Calculated properties

When YMnC2 (P63/mmc) is calculated with DFT-PBEsol, the average DOS within approximately ±0.2 eV of the Fermi level is 0.529 states/eV per atom, the near-E_F spin polarization is 8.67 %, the Hill-averaged shear modulus G_H is 117.2 GPa, the E_Hill is 283.7 GPa, the elastic stiffness coefficient c11 is 270.6 GPa and the elastic stiffness coefficient c12 is 67.49 GPa. When a (11-20)-oriented Nb3TiC2Ge2 surface (P3m1, No. 156) (slab thickness = 4.7 Å) is calculated with hybrid DFT (HSE06), the average DOS within approximately ±0.2 eV of the Fermi level is 0.276 states/eV per atom. When the (110) surface of ZrPdAg (I4mm) (12.3 Å film) is calculated with DFT (LDA), the average DOS within approximately ±0.2 eV of the Fermi level is 0.645 states/eV per atom. When a (110)-oriented PtPd4 surface (I4/m, No. 87) (slab thickness = 4.3 Å) is calculated with hybrid DFT (HSE06), the average DOS within approximately ±0.2 eV of the Fermi level is 0.894 states/eV per atom. We ran hybrid DFT (HSE06) on a (10-10)-oriented YNiIn surface (P-62m, No. 189) (slab thickness = 6.4 Å) (remark: doubtful) and found that its average DOS within approximately ±0.2 eV of the Fermi level is 0.662 states/eV per atom. When Sc2NiIn2Sn4 (Cmmm, No. 65) is calculated with HISS, the average DOS within approximately ±0.2 eV of the Fermi level is 0.429 states/eV per atom. We ran hybrid DFT (HSE06) on LaRu2GeSi (I4mm, No. 107) and found that its average DOS within approximately ±0.2 eV of the Fermi level is 0.321 states/eV per atom. When a (110)-oriented Zr2MoAu surface (P4/mmm, No. 123) (slab thickness = 7.2 Å) is calculated with DFT-PBEsol, the average DOS within approximately ±0.2 eV of the Fermi level is 1.037 states/eV per atom. We ran SG4 on the (001) surface of PdNi2Sn4 (C2/m) (15.2 Å film) and found that its average DOS within approximately ±0.2 eV of the Fermi level is 0.574 states/eV per atom. When Ta4Mo (I4/mmm, No. 139) is calculated with DFT-PBEsol, the average DOS within approximately ±0.2 eV of the Fermi level is 1.137 states/eV per atom. When Y2ScAg (P4/mmm, No. 123) is calculated with DFT (r2SCAN), the average DOS within approximately ±0.2 eV of the Fermi level is 1.484 states/eV per atom and the ⟨v_F⟩ is 2.314 10⁵ m/s. We ran DFT-PBEsol on a (11-20)-oriented LaTiNi2Ge2 surface (P-3m1, No. 164) (slab thickness = 6.1 Å) and found that its average DOS within approximately ±0.2 eV of the Fermi level is 1.074 states/eV per atom. We ran HSE12s on a (111)-oriented Pd6Ag2B surface (Fm-3m, No. 225) (slab thickness = 4.6 Å) (remark: doubtful) and found that its average DOS within approximately ±0.2 eV of the Fermi level is 0.334 states/eV per atom. We ran DFT (LDA) on LaFeSn3 (I4mm) and found that its average DOS within approximately ±0.2 eV of the Fermi level is 0.532 states/eV per atom. When Sc2Ta3C4 (C2/m, No. 12) is calculated with HSE12, the average DOS within approximately ±0.2 eV of the Fermi level is 0.223 states/eV per atom. We ran DFT-PBEsol on a (11-20)-oriented Ti4Co3Pd surface (R-3m, No. 166) (slab thickness = 6.3 Å) and found that its average DOS within approximately ±0.2 eV of the Fermi level is 0.853 states/eV per atom, its near-E_F spin polarization is 0.31 % and its largest on-site spin moment is 0.194 μB.